Zn2GeSiN4 [Pc, monoclinic] | PBE+D3 (remark: doubtful: it includes the strain energy of another functional's geometry) | formation energy from the elements: -0.5 eV/atom
BaSrTi2O6 [P4/mmm, tetragonal] | DFT-r2SCAN | average volume per atom: 12 Å^3/atom
WMoSe2Te2 [P3m1, trigonal] | DFT-HSE06 (remark: doubtful: the step to a band edge, which was taken from another method's bands, may not hold here) | theoretical largest spacing between adjacent energy levels near the Fermi level: 0.974 eV | theoretical electronic gap between occupied and empty levels: 0.974 eV
GaAlAsSb [R3m, rhombohedral] | mBJ | theoretical largest spacing between adjacent energy levels near the Fermi level: 1.101 eV | theoretical electronic gap between occupied and empty levels: 1.101 eV